[transition-state theory on r2SCAN+rVV10] clean Cu(111), reaction RuCp2 → C10H9Ru* + H* (by C-H scission; RuCp2 = bis(cyclopentadienyl)ruthenium) at a full inhibitor layer of butylphosphonic acid (bound by BuPO3H2 → PC4H10O3* + ½ H2; 5.4 per nm²), less one molecule per cell,, supercell area 1.48 nm², p_gas = 10 Pa (remark: not checked against measurements; a higher saddle may lie on the way; an unconfirmed saddle; the inhibitors move aside, over an unknown barrier; the reference layer relaxed to a lower form; with estimated vibrations): Arrhenius parameter Ea for the rate constant from the adsorbed state at 250 °C = 3.33 eV, base-10 logarithm of the Arrhenius A factor for reaction from the adsorbed precursor state in s⁻¹ at 250 °C = 12.7, log k (base 10, k in s⁻¹) for the surface reaction from the adsorbed state at 250 °C = -19.4, common logarithm of the rate coefficient for the reverse process (per second) at 250 °C = 6.3, log10 of the reaction probability per surface collision at 250 °C = -31.9
[transition-state theory on r2SCAN+rVV10] amorphous Si3N4 with 4.3 NH2 and 4.3 NH per nm², reaction [C5H7O2]* + MoO2Cl2 → Cl* + [C5H7O2]MoO2Cl at a full inhibitor layer of acetylacetone (enol) (bound by Hacac + NH2* → C5H7O2* + NH3; 3.4 per nm²), 1.16 nm² cell, gas at 10 Pa (remark: not checked against measurements; a higher saddle may lie on the way; its edge-sharing tetrahedra may be unusually reactive; one patch of a glass that a learned potential made; the slab has a lower form; with estimated vibrations): Arrhenius parameter Ea for the rate constant from the adsorbed state at 400 °C = 3.52 eV, base-10 logarithm of the Arrhenius A factor for reaction from the adsorbed precursor state in s⁻¹ at 400 °C = 13.2, log k (base 10, k in s⁻¹) for the surface reaction from the adsorbed state at 400 °C = -13.1, common logarithm of the rate coefficient for the reverse process (per second) at 400 °C = -4.8, log10 of the reaction probability per surface collision at 400 °C = -23.9
[transition-state theory on optB88-vdW//r2SCAN+rVV10] clean W(110), reaction HfCp(NMe2)3 → C11H22HfN3* + H* (by C-H scission; HfCp(NMe2)3 = (cyclopentadienyl)tris(dimethylamido)hafnium) at a full inhibitor layer of acetic acid (bound by AcOH → C2H3O2* + ½ H2; 7.4 per nm²), supercell area 1.48 nm², p_gas = 10 Pa (remark: not checked against measurements; from a constrained structure, not a true saddle; the inhibitors move aside, over an unknown barrier; with estimated vibrations): Arrhenius parameter Ea for the rate constant from the adsorbed state at 250 °C = 4.25 eV, log k (base 10, k in s⁻¹) for the surface reaction from the adsorbed state at 250 °C = -32.8, log10 of the reaction probability per surface collision at 250 °C = -45.4
[transition-state theory on optB88-vdW//r2SCAN+rVV10] a-Al2O3 with a surface OH coverage of 7.2 per nm², reaction OH* + Hthd → thd* + H2O (Hthd = 2,2,6,6-tetramethyl-3,5-heptanedione (enol)), supercell area 2.22 nm², p_gas = 10 Pa (remark: r2SCAN+rVV10 missed its lab check on sticking probabilities; one patch of a glass that a learned potential made; the slab has a lower form): Arrhenius parameter Ea for the rate constant from the adsorbed state at 250 °C = 0.58 eV, log k (base 10, k in s⁻¹) for the surface reaction from the adsorbed state at 250 °C = 6.5, common logarithm of the rate coefficient for the reverse process (per second) at 250 °C = 9.5, log10 of the reaction probability per surface collision at 250 °C = 0.0
[transition-state theory on r2SCAN+rVV10] amorphous HfO2 with 6.7 OH per nm², reaction O-H* + HfCp(NMe2)3 → O-Hf(C5H5)(NMe2)2* + HNMe2 (HfCp(NMe2)3 = (cyclopentadienyl)tris(dimethylamido)hafnium) at a full inhibitor layer of pivalic acid (bound by tBuCOOH + OH* → C5H9O2* + H2O; 3.3 per nm²), 1.19 nm² cell, gas at 10 Pa (remark: not checked against measurements; a surface atom is drawn up, over an unknown barrier; an unconfirmed saddle; one patch of a glass that a learned potential made; with estimated vibrations): Arrhenius parameter Ea for the rate constant from the adsorbed state at 250 °C = 2.64 eV, base-10 logarithm of the Arrhenius A factor for reaction from the adsorbed precursor state in s⁻¹ at 250 °C = 8.1, log k (base 10, k in s⁻¹) for the surface reaction from the adsorbed state at 250 °C = -17.4, common logarithm of the rate coefficient for the reverse process (per second) at 250 °C = 7.3, log10 of the reaction probability per surface collision at 250 °C = -31.2
[transition-state theory on HSE06-D3(BJ)//r2SCAN+rVV10] a-SiO2 with a surface OH coverage of 4.1 per nm², reaction O-H* + Hf(NMe2)4 → O-Hf(NMe2)3* + HNMe2 (Hf(NMe2)4 = tetrakis(dimethylamido)hafnium) at a full inhibitor layer of trimethoxy(propyl)silane (bound by Si(nPr)(OMe)3 + H* → SiC5H13O2* + CH4O; 2.8 per nm²), supercell area 1.45 nm², p_gas = 10 Pa (remark: not checked against measurements; from a constrained structure, not a true saddle; one patch of a glass that a learned potential made; the slab has a lower form; with estimated vibrations): Arrhenius parameter Ea for the rate constant from the adsorbed state at 250 °C = 2.69 eV, log k (base 10, k in s⁻¹) for the surface reaction from the adsorbed state at 250 °C = -16.0, log10 of the reaction probability per surface collision at 250 °C = -29.2
[transition-state theory on optB88-vdW//r2SCAN+rVV10] clean TiN (100) facet, reaction Mo(MeCp)(CO)2(NO) → O* + C8H7MoNO2* (Mo(MeCp)(CO)2(NO) = dicarbonyl(methylcyclopentadienyl)(nitrosyl)molybdenum) at a full inhibitor layer of butanethiol (bound by BuSH → C4H9S* + ½ H2; 5.6 per nm²), less one molecule per cell,, supercell area 1.78 nm², p_gas = 10 Pa (remark: not checked against measurements; an unconfirmed saddle; the reference layer relaxed to a lower form; with estimated vibrations): Arrhenius parameter Ea for the rate constant from the adsorbed state at 250 °C = 1.92 eV, log k (base 10, k in s⁻¹) for the surface reaction from the adsorbed state at 250 °C = -8.0, common logarithm of the rate coefficient for the reverse process (per second) at 250 °C = 0.5, log₁₀ of the forward reaction rate per surface site (s⁻¹) at 250 °C, back reaction ignored = -15.6
[transition-state theory on rev-vdW-DF2//r2SCAN+rVV10] clean Mo(110), reaction MoOF4 → MoOF3* + F* at a full inhibitor layer of aniline (bound by aniline → C6H6N* + ½ H2; 2.6 per nm²), supercell area 1.54 nm², p_gas = 10 Pa (remark: not checked against measurements; each molecule is taken to wait as the bound ion; its electronic state is in doubt; the adsorbed precursor is ionized, so this holds only at about one per cell; the inhibitors move aside, over an unknown barrier; the top may be a constrained point on the way into the layer; with estimated vibrations): Arrhenius parameter Ea for the rate constant from the adsorbed state at 400 °C = 1.35 eV, log k (base 10, k in s⁻¹) for the surface reaction from the adsorbed state at 400 °C = 1.8, log₁₀ of the forward reaction rate per surface site (s⁻¹) at 400 °C, back reaction ignored = -0.1
[transition-state theory on r2SCAN+rVV10] Si(100)-(2×1):Cl with one Cl per dimer atom, reaction BCl3 → BCl2* + Cl* (opening one of the surface's Si-Si bonds), supercell area 1.18 nm², p_gas = 10 Pa (remark: this method missed its lab check on sticking probabilities): Arrhenius parameter Ea for the rate constant from the adsorbed state at 250 °C = 2.92 eV, base-10 logarithm of the Arrhenius A factor for reaction from the adsorbed precursor state in s⁻¹ at 250 °C = 10.7, log k (base 10, k in s⁻¹) for the surface reaction from the adsorbed state at 250 °C = -17.4, common logarithm of the rate coefficient for the reverse process (per second) at 250 °C = 2.3, log₁₀ of the forward reaction rate per surface site (s⁻¹) at 250 °C, back reaction ignored = -27.1
[transition-state theory on optB88-vdW//r2SCAN+rVV10] monoclinic ZrO2(-111), hydroxylated (4.5 bridging OH per nm²), reaction O-H* + Hf(NMe2)4 → O-Hf(NMe2)3* + HNMe2 (Hf(NMe2)4 = tetrakis(dimethylamido)hafnium) at a full inhibitor layer of trimethoxy(propyl)silane (bound by Si(nPr)(OMe)3 + H* → SiC5H13O2* + CH4O; 2.3 per nm²), less one molecule per cell,, supercell area 1.33 nm², p_gas = 10 Pa (remark: not checked against measurements; with estimated vibrations): Arrhenius parameter Ea for the rate constant from the adsorbed state at 250 °C = 0.27 eV, log k (base 10, k in s⁻¹) for the surface reaction from the adsorbed state at 250 °C = 10.5, common logarithm of the rate coefficient for the reverse process (per second) at 250 °C = 6.3, log10 of the reaction probability per surface collision at 250 °C = 0.0
[transition-state theory on HSE06-D3(BJ)//r2SCAN+rVV10] clean p(2×2)-reconstructed Si0.5Ge0.5(100) surface with asymmetric dimers, reaction GeCl4 → GeCl3* + Cl*, supercell area 1.22 nm², p_gas = 10 Pa (remark: r2SCAN+rVV10 missed its lab check on sticking probabilities; a lower path may exist; one random arrangement of the alloy): Arrhenius parameter Ea for the rate constant from the adsorbed state at 250 °C = 0.23 eV, log k (base 10, k in s⁻¹) for the surface reaction from the adsorbed state at 250 °C = 10.1, common logarithm of the rate coefficient for the reverse process (per second) at 250 °C = -14.6, log10 of the reaction probability per surface collision at 250 °C = -0.4
[transition-state theory on rev-vdW-DF2//r2SCAN+rVV10] clean Ru(0001), reaction Ru(tmm)(CO)3 → C7H5O3Ru* + H* (by C-H scission; Ru(tmm)(CO)3 = tricarbonyl(trimethylenemethane)ruthenium) at a full inhibitor layer of methanethiol (bound by MeSH → CH3S* + ½ H2; 6.3 per nm²), less one molecule per cell,, supercell area 1.57 nm², p_gas = 10 Pa (remark: not checked against measurements; an unconfirmed saddle; the inhibitors move aside, over an unknown barrier; with estimated vibrations): Arrhenius parameter Ea for the rate constant from the adsorbed state at 250 °C = 0.72 eV, log k (base 10, k in s⁻¹) for the surface reaction from the adsorbed state at 250 °C = 5.5, log10 of the reaction probability per surface collision at 250 °C = -8.5